Calculated properties

According to HSE06, Ba2HgNPt in P4/mmm (remark: without LO-TO splitting) has a highest Γ-point phonon frequency of 767 cm-1.

According to DD-r2SCANH, Ba2CCl2N2 in C2/m has a calculated smallest valence-to-conduction band gap at the same k-point of 6.788 eV.

According to HSE06+D3(BJ), 1T-SiTe2 in P-3m1 has an average electron speed at the Fermi level of 5.688 10⁵ m/s.

At the rMS-RPBEl level, InS3Sb3Te3 in Pm (in the unit cell of BiSb3S3Te3) shows a calculated electronic band gap of 0.27 eV.

At the r2SCAN+rVV10 level, Ge4IrNi7 in P-3m1 shows an average volume per atom of 11.7 Å^3/atom.

At the SOGGA level, AsCuHfSi in P4/nmm shows an average volume per atom of 15.3 Å^3/atom.

At the N12 level, Lu2Al3P3S3 in Pmm2 shows a hole effective mass (harmonic mean over directions) of 1.353 m0.

At the r2SCAN level, Sc2Ir3PdSi4 in P-4m2 (on the lattice of La2Ir3PdSi4) shows an elastic stiffness constant C33 of 169.8 GPa, an elastic stiffness constant C44 of 27.87 GPa, a polycrystalline Poisson's ratio ν (Hill average) of 0.374, a polycrystalline longitudinal sound velocity of 4.045 km s⁻¹, a S-wave velocity of the polycrystalline material of 1.816 km s⁻¹ and a Debye characteristic temperature from elastic data of 233.5 K.